We ran hybrid DFT (HSE06) on monoclinic Cu2 Ni7 [C2/m] (remark: doubtful: the cell isn't fully relaxed) and found that its volume is 12 Å3/atom.

When monoclinic Mg2 Pb5 S5 Se2 [Cm] (-1% uniaxial strain along [010]) is calculated with DFT (PBEsol), the volume is 24 Å3/atom.

We ran hybrid DFT (HSE06) on TaSi3C4 [Amm2] and found that its calculated energy gap is 0.0 eV.

When Lu3C2 [P-3m1] (on the lattice of Sc3C2) is calculated with hybrid DFT (HSE06), the near-Fermi-level density of states (DOS, window half-width ≈ 0.2 eV) is 0.350 states/eV per atom, the G_Hill is 47.09 GPa, the aggregate Young's modulus Y (VRH) is 124.0 GPa, the C11 is 261.0 GPa, the C12 is 87.43 GPa and the C13 is 47.86 GPa.